Simulation summary

When Co2Si (100) on an YOF (01-12) substrate is calculated with r2SCAN+rVV10 with HSE06 band edges (remark: this method failed a lab check: a barrier's change between two metals on one substrate), the Φ_Bn is 2.63 eV and the Φ_Bp is 4.03 eV.

We ran HSE06+SOC on Si0.6875Ge0.3125/Si0.5Ge0.5 on Si(110) and found that its conduction band offset ΔE_c (positive if lower in Si0.6875Ge0.3125) is 0.0441 eV, its valence band offset ΔE_v (positive if lower in Si0.5Ge0.5) is -0.198 eV, its computed band gap of Si0.6875Ge0.3125 is 0.848 eV and its computed band gap of Si0.5Ge0.5 is 0.693 eV.

We ran r2SCAN+rVV10 on In2AlN3 in Cmc21 and found that its K_0 is 164 GPa.

When the Ta (110)/YF3 (111) interface is calculated with r2SCAN+rVV10, the interfacial distance is 2.11 Å.

When amorphous Ti0.8Zr0.2O2 deposited on GaN is calculated with r2SCAN with hybrid band edges (remark: a learned potential made the glass), the valence band discontinuity (barrier for holes from GaN into Ti0.8Zr0.2O2) is 0.863 eV.

When Ag(111) on SrF2(110) (fluorite structure) is calculated with r2SCAN+rVV10 (remark: this method failed a lab check: a work of adhesion's change between two substrates), the work of separation is 0.410 J m-2, the interfacial work of adhesion (bounded above by 2γ of the metal) is 0.415 J m-2 and the wetting angle is 132 °.

We ran r2SCAN+rVV10 with HSE06 band edges on BeO (11-20)/SiO2 (101) [I-42d] and found that its valence band offset ΔE_v (positive if lower in SiO2) is 0.0295 eV and its conduction band offset ΔE_c (positive if lower in SiO2) is 1.80 eV.

We ran r2SCAN+rVV10 with HSE06 band edges on MnPS3 (001)/KCuO2 (110) and found that its valence band offset ΔE_v (positive if lower in KCuO2) is -1.11 eV and its conduction band offset ΔE_c (positive if lower in KCuO2) is -1.06 eV.

We ran r2SCAN+rVV10 on the Au (111)/Si (111) interface, fit 2 (remark: this method failed a lab check: work of separation) and found that its work of separation is 2.68 J m-2.

When CaSO4 (100)/KPrO2 (0001) is calculated with r2SCAN+rVV10 with HSE06 band edges (remark: 4f levels left out), the valence band offset ΔE_v (positive if lower in KPrO2) is -5.98 eV and the conduction band offset ΔE_c (positive if lower in KPrO2) is -2.78 eV.

We ran r2SCAN+rVV10 on the TiAl3 (112)/Mo3Te4 (10-11) interface and found that its work of separation is 1.46 J m-2, its minimum atom–atom distance between film and substrate is 2.75 Å and its contact potential V_c is -0.768 eV.

We ran r2SCAN+rVV10 on the orthorhombic BaTiO3 (010)/ZrOS (110) interface and found that its work of separation is 1.56 J m-2, its minimum atom–atom distance between film and substrate is 2.08 Å and its interfacial dipole energy is -1.96 eV.

We ran r2SCAN+rVV10 with HSE06 band edges on Nb (110) on an AlGaAs2 (100) [zincblende (110)] substrate (remark: this method failed a lab check: a barrier's change between two metals on one substrate) and found that its Φ_Bn is 0.610 eV and its Φ_Bp is 1.14 eV.

We ran r2SCAN+rVV10 on I41/amd Sn(110) on P-6m2 LiPd(10-10), fit 2 and found that its minimum atom–atom distance between film and substrate is 2.68 Å and its contact potential V_c is 0.00269 eV.

We ran r2SCAN+rVV10 on the HfIr3 (100)/LaN (100) interface (remark: this method failed a lab check: work of separation) and found that its work of separation is 3.15 J m-2.

When Co2FeAl (110) on an AgIn5Se8 (001) substrate is calculated with r2SCAN+rVV10 with HSE06 band edges (remark: this method failed a lab check: a barrier's change between two metals on one substrate), the Φ_Bn is 0.491 eV and the Φ_Bp is 0.690 eV.

When LiCu2Sn in P63/mmc is calculated with DFT (r2SCAN), the K_0 is 86 GPa.

When the AlGaN2 (100) [wurtzite (11-20)]/cubic ZnS (110) interface is calculated with r2SCAN+rVV10, the work of separation is 0.896 J m-2, the minimum atom–atom distance between film and substrate is 2.00 Å and the interfacial dipole energy is -0.170 eV.

We ran r2SCAN with HSE06 band edges on a TiSi2/SiGe (110) stack and found that its Φ_Bn is 0.691 eV and its Φ_Bp is 0.343 eV.

We ran r2SCAN+rVV10 on I4/mcm Co2B(110) on P-3m1 HfS2(0001) and found that its minimum atom–atom distance between film and substrate is 2.21 Å and its interfacial dipole energy is -0.447 eV.

We ran r2SCAN+rVV10 on Fm-3m Pt(111) on Pnnm In4Se3(010) (remark: this method failed a lab check: work of separation) and found that its work of separation is 1.72 J m-2.

When the Na (100)/TiO (20-1) interface is calculated with r2SCAN+rVV10, the work of separation is 0.790 J m-2, the minimum atom–atom distance between film and substrate is 2.36 Å and the contact potential V_c is 0.138 eV.

When cubic CdSe (110)/Y3Al5O12 (110) is calculated with r2SCAN+rVV10 with HSE06 band edges, the valence band offset ΔE_v (positive if lower in Y3Al5O12) is 1.94 eV and the conduction band offset ΔE_c (positive if lower in Y3Al5O12) is -2.92 eV.

We ran r2SCAN with HSE06 band edges on a LaSi/AlAs (110) stack (remark: this method failed a lab check: a barrier's change between two contacts on one III–V crystal; this method failed a lab check: a barrier's change between two nitrides or other such compounds on Si or Ge) and found that its Φ_Bn is 1.25 eV and its Φ_Bp is 0.745 eV.

When the Si3Ge (210) [diamond structure (310)]/CuAlTe2 (001) interface is calculated with r2SCAN+rVV10, the work of separation is 1.05 J m-2, the minimum atom–atom distance between film and substrate is 2.35 Å and the interfacial dipole energy is -0.572 eV.

When Au (111) on an As2O5 (101) substrate is calculated with r2SCAN+rVV10 with HSE06 band edges (remark: this method failed a lab check: a barrier's change between two metals on one substrate), the Φ_Bn is 0.970 eV and the Φ_Bp is 2.82 eV.

When the ZrC (100)/TiN (100) interface is calculated with r2SCAN+rVV10, the work of separation is 1.34 J m-2, the minimum atom–atom distance between film and substrate is 2.10 Å and the contact potential V_c is 1.31 eV.

When I41/amd BaCu2O2(001) on Fd-3m Ge(100) is calculated with r2SCAN+rVV10 with HSE06 band edges, the valence band offset ΔE_v (positive if lower in Ge) is -1.70 eV and the conduction band offset ΔE_c (positive if lower in Ge) is 0.218 eV.

When the SiC (110) [F-43m]/Ba3SiO5 (112) interface is calculated with r2SCAN+rVV10, the work of separation is 0.866 J m-2, the minimum atom–atom distance between film and substrate is 1.68 Å and the interfacial dipole energy is 2.30 eV.

We ran r2SCAN+rVV10 on the SbI3 (0001)/Si (111) interface and found that its minimum atom–atom distance between film and substrate is 2.51 Å.

When Fe(110) on TaN(001) (rock salt structure) is calculated with r2SCAN+rVV10, the wetting angle is 76.6 ° and the interfacial distance is 2.11 Å.

We ran r2SCAN+rVV10 on the BeO (10-10)/Ge (111) interface, fit 2 and found that its work of separation is 0.542 J m-2, its minimum atom–atom distance between film and substrate is 2.18 Å and its interfacial dipole energy is -0.859 eV.